First-principles data

GGA-PBEsol run on cubic KLaTa2O6 [Fm-3m] finished: formation energy per atom = -2.9 eV atom⁻¹
MS1 run on cubic Ag2MnI6 [Fm-3m] finished: formation energy per atom = 0.0 eV atom⁻¹
GGA-PBEsol run on HfZrV2C2N2 [C2/m] (remark: doubtful) finished: formation energy per atom = -1.0 eV atom⁻¹
HSE06 run on trigonal InGa2Al3P6 [P3m1] finished: formation energy per atom = -0.6 eV atom⁻¹
WC run on Ba2SrTi3O9 [Cm] (remark: doubtful: it includes the strain energy of another functional's geometry) finished: formation energy per atom = -3.2 eV atom⁻¹
vdW-DF-cx run on monoclinic Ta2HgBr6 [C2/m] (remark: doubtful: it includes the strain energy of another functional's geometry) finished: formation energy per atom = -1.0 eV atom⁻¹
HSE06 run on tetragonal ordered Mg0.25Zn0.75Co [P4/mmm] finished: formation energy per atom = -0.1 eV atom⁻¹
SevenNet-0 (machine-learned potential) run on Li2CaPH [Cmcm] finished: formation energy per atom = -0.7 eV atom⁻¹
SCAN run on tetragonal Pd5AuP [P4/mmm] finished: formation energy per atom = -0.4 eV atom⁻¹
HSE06 run on CaSnO3 [P4/mbm] finished: formation energy per atom = -2.3 eV atom⁻¹
GGA-PBEsol run on monoclinic Cd2Zn4SSe5 [Cm] finished: formation energy per atom = -0.6 eV atom⁻¹
LDA run on hexagonal Mg4Pd2GaAl [P-6] (remark: doubtful: it includes the strain energy of another functional's geometry) finished: formation energy per atom = -0.5 eV atom⁻¹
optB88-vdW run on Sc2SiO [R-3m] (remark: doubtful: it includes the strain energy of another functional's geometry) finished: formation energy per atom = -1.9 eV atom⁻¹
PET-OMat-S (machine-learned potential) run on orthorhombic ordered LaAs0.8Sb0.2 [Immm] finished: formation energy per atom = -1.5 eV atom⁻¹
r²SCAN run on Au4Ag4Cd [I4/mmm] finished: formation energy per atom = -0.1 eV atom⁻¹
rVV10 run on monoclinic C16H28N2O2Hg [C2] finished: formation energy per atom = -0.2 eV atom⁻¹
r²SCAN-L run on Mn4Fe2GaSn [Pmmm] (remark: doubtful: it includes the strain energy of another functional's geometry) finished: formation energy per atom = 0.0 eV atom⁻¹
PET-OMat-S (machine-learned potential) run on trigonal Fe8CoNi [P3m1] finished: formation energy per atom = 0.1 eV atom⁻¹
GGA-PBEsol run on monoclinic Ti4Si2SnPb [P2/m] finished: formation energy per atom = -0.3 eV atom⁻¹
rVV10 run on Sb4SeS2 [R-3m] finished: formation energy per atom = -0.2 eV atom⁻¹
MACE-MPA-0 (machine-learned potential) run on hexagonal TaMo2 [P6_3/mmc] finished: formation energy per atom = 0.0 eV atom⁻¹
r²SCAN run on orthorhombic Cd2La3YO8 [Amm2] finished: formation energy per atom = -2.7 eV atom⁻¹
MACE-MPA-0 (machine-learned potential) run on tetragonal Fe4Co3 [I4/mmm] finished: formation energy per atom = 0.0 eV atom⁻¹
r²SCAN run on tetragonal Fe5CoRh2 [P4/mmm] (remark: doubtful: it includes the strain energy of another functional's geometry) finished: formation energy per atom = -0.2 eV atom⁻¹
PBEsol+D3 run on trigonal Hg6S2SeTe3 [P3m1] (remark: doubtful: it includes the strain energy of another functional's geometry) finished: formation energy per atom = -0.1 eV atom⁻¹
MS0 run on hexagonal Re2GaC [P6_3/mmc] finished: formation energy per atom = 0.5 eV atom⁻¹
SG4 run on monoclinic La4Cd4SiGe3 [C2] finished: formation energy per atom = -0.6 eV atom⁻¹
GGA-PBEsol run on monoclinic Ag2CdSnSe2Te2 [C2] finished: formation energy per atom = -0.2 eV atom⁻¹
r²SCAN+rVV10 run on tetragonal Mg4Bi2O [I4/mmm] (remark: doubtful: it includes the strain energy of another functional's geometry) finished: formation energy per atom = -1.0 eV atom⁻¹
r²SCAN run on rhombohedral InGa6As7 [R3m] finished: formation energy per atom = -0.4 eV atom⁻¹
GGA-PBEsol run on monoclinic Na3Mn2AsO6 [C2/m] finished: formation energy per atom = -1.5 eV atom⁻¹
LDA run on tetragonal RhNi4 [I4/mmm] finished: formation energy per atom = 0.1 eV atom⁻¹